DFT results

Q: What does DFT-r2SCAN give for a sheet of indium(II) sulfide (+3.2% uniaxial strain in its plane, at right angles to a shortest lattice vector, other dimensions held)?
A: The total energy per atom referenced to zero strain is 6.554 meV/atom and the uniaxial stress (tension positive) is 1.965 N/m.

Q: What does DFT-r2SCAN give for ordered Hf0.5Ti0.5O2 (I-4m2, no. 119) (+2.4% biaxial strain in the (001) plane)?
A: The total energy per atom referenced to zero strain is 13.33 meV/atom and the avg. in-plane stress (+ = tension) is 7.065 GPa.

Q: What does MACE-MPA-0+D3(BJ) (machine-learned potential) give for Bi2Ru2O7 (Fd-3m) (-1% biaxial strain in the (110) plane)?
A: The total energy per atom referenced to zero strain is 2.055 meV/atom and the avg. in-plane stress (+ = tension) is -2.615 GPa.

Task: estimate the PBE+D3(BJ) result for wurtzite aluminium nitride (-1.5% biaxial strain in the (11-20) plane).
Answer: total energy per atom referenced to zero strain 5.467 meV/atom and avg. in-plane stress (+ = tension) -5.693 GPa

Q: What does PET-OMAD-S (machine-learned potential) give for HgPbO3 (R32) (+1% biaxial strain in the (0001) plane)?
A: The total energy per atom referenced to zero strain is 1.951 meV/atom and the avg. in-plane stress (+ = tension) is 2.193 GPa.

Task: estimate the DFT-r2SCAN result for O9Pb3Sn2Zr (Pmm2, no. 25) (+1% biaxial strain in the (001) plane, other dimensions held).
Answer: total energy per atom referenced to zero strain 2.974 meV/atom and avg. in-plane stress (+ = tension) 3.303 GPa

Q: What does DFT-PBEsol give for CaCdGeP2 (P63mc, no. 186) (+2% uniaxial strain along [11-20])?
A: The total energy per atom referenced to zero strain is 1.209 meV/atom and the uniaxial stress (+ tensile, − compressive) is 1.026 GPa.

Task: estimate the SevenNet-l3i5 (machine-learned potential) result for Al4CuNi3 (R-3m, no. 166) (+1% biaxial strain in the (0001) plane).
Answer: total energy per atom referenced to zero strain 2.149 meV/atom and avg. in-plane stress (+ = tension) 2.766 GPa

Task: estimate the PET-OMAD-S (machine-learned potential) result for CoTiSn (P63/mmc) (+1.5% biaxial strain in the (10-10) plane, other dimensions held).
Answer: total energy per atom referenced to zero strain 6.287 meV/atom and avg. in-plane stress (+ = tension) 4.212 GPa

Task: estimate the DFT-PBE result for Cd2Mg2O7Zn3 (R3m, no. 160) (+2.4% biaxial strain in the (0001) plane).
Answer: total energy per atom referenced to zero strain 8.378 meV/atom and avg. in-plane stress (+ = tension) 4.201 GPa

Q: What does CHGNet 0.3.0 (machine-learned potential) give for C6NbTa2Ti2V (Amm2, no. 38) (-3% uniaxial strain along [001])?
A: The total energy per atom referenced to zero strain is 8.396 meV/atom and the uniaxial stress (+ tensile, − compressive) is -9.111 GPa.

Q: What does DFT-PBE give for BaSrTi2O6 (P4/mmm) (-0.5% uniaxial strain along [001])?
A: The total energy per atom referenced to zero strain is 0.283 meV/atom and the uniaxial stress (+ tensile, − compressive) is -1.239 GPa.

Task: estimate the MACE-MPA-0 (machine-learned potential) result for NbNi6V (C2/m, no. 12) (+2% uniaxial strain along [001]).
Answer: total energy per atom referenced to zero strain 2.767 meV/atom and uniaxial stress (+ tensile, − compressive) 3.853 GPa

Task: estimate the DFT-PBEsol result for pyrochlore Hg2Nb2O7 (+0.5% biaxial strain in the (001) plane).
Answer: total energy per atom referenced to zero strain 0.505 meV/atom and avg. in-plane stress (+ = tension) 1.211 GPa

Q: What does DFT-PBEsol give for alpha-ditantalum carbide (P-3m1, no. 164) (-1.5% biaxial strain in the (0001) plane)?
A: The total energy per atom referenced to zero strain is 11.56 meV/atom and the avg. in-plane stress (+ = tension) is -9.074 GPa.

Task: estimate the PET-OMat-S (machine-learned potential) result for ordered NiGe0.25Si0.75 (Pm, no. 6) (-1.5% biaxial strain in the (001) plane).
Answer: total energy per atom referenced to zero strain 4.169 meV/atom and avg. in-plane stress (+ = tension) -3.657 GPa